DFT results

Within r²SCAN, Ta_Nb in cubic Ti3NbN4 [Pm-3m, No. 221] (1 of 4 replaced) is found to have an a of 4.285 Å, an avg. dopant–NN distance (6 neighbors) of 2.119 Å and a lattice volume change on a per-atom basis of -0.046 %.
Within r²SCAN, Ni_Al (11-fold site) in trigonal Cu2Al3 [P-3m1, No. 164] (1 of 18 replaced) is found to have an a of 4.103 Å, a lattice constant c of 4.917 Å, an avg. dopant–NN distance (11 neighbors) of 2.618 Å and a lattice volume change on a per-atom basis of -1.347 %.
Mg substituting for Ca in SrCa2Pt9 [C2/m] (1 in 6) was studied in r²SCAN, where its a equals 9.367 Å, its lattice constant b equals 5.407 Å, its lattice constant c equals 9.304 Å, its avg. dopant–NN distance (16 neighbors) equals 3.198 Å and its lattice volume change on a per-atom basis equals -0.664 %.
Within r²SCAN, Sn substituting for Al in Ga5AlAs2Sb4 [Pm] (1 in 4) is found to have an a of 7.373 Å, a lattice constant b of 4.263 Å, a lattice constant c of 10.39 Å, an avg. dopant–NN distance (4 neighbors) of 2.733 Å and a lattice volume change on a per-atom basis of 1.567 %.
La3Cu [P4/mmm] was studied in r²SCAN, where its a equals 3.690 Å, its lattice constant c equals 8.975 Å, its ρ equals 6.527 g/cc, its mean nearest-neighbour (NN) spacing equals 3.278 Å and its separation of the closest pair of atoms equals 3.140 Å.
Ga_Sn (6-fold site) in rhombohedral Pt2AuSn4 [R-3m, No. 166] (1 of 16 replaced) was studied in r²SCAN, where its a equals 4.372 Å, its lattice constant c equals 27.67 Å, its avg. dopant–NN distance (6 neighbors) equals 2.820 Å and its lattice volume change on a per-atom basis equals -1.075 %.
Within HSE06, vanadium at the In position in hexagonal YInO3 [P6_3cm, No. 185] (1 of 6 replaced) is found to have an a of 6.237 Å, a lattice constant c of 12.20 Å, an avg. dopant–NN distance (5 neighbors) of 1.992 Å and a lattice volume change on a per-atom basis of -1.696 %.
Within r²SCAN, rhombohedral Pb3CdTe4 [R-3m, No. 166] is found to have an a of 4.540 Å and a lattice constant c of 44.45 Å.
Ag_Cu (next to 6 Cu and 6 Ni) in rhombohedral Ru2Ni3Cu2 [R3m, No. 160] (25% Ag doping) was studied in r²SCAN, where its a equals 2.613 Å, its lattice constant c equals 43.68 Å, its avg. dopant–NN distance (12 neighbors) equals 2.667 Å and its lattice volume change on a per-atom basis equals 3.267 %.
MgZn3SeTe3 [Pmm2] was studied in HSE06, where its a equals 4.329 Å, its lattice constant b equals 8.611 Å and its lattice constant c equals 6.113 Å.
Within r²SCAN, V substituting for Cu in Cu2ZnSnSe4 [I-42m] (1 in 8) is found to have an a of 5.750 Å, a lattice constant c of 11.42 Å, an avg. dopant–NN distance (4 neighbors) of 2.478 Å and a lattice volume change on a per-atom basis of 2.096 %.
Within r²SCAN, Al substituting for Ge in a sheet of GeS (1 in 16) is found to have an a of 3.466 Å, a separation of the outermost nuclei along the surface normal of 2.387 Å, an avg. dopant–NN distance (3 neighbors) of 2.275 Å and an areal strain based on area per atom of 0.537 %.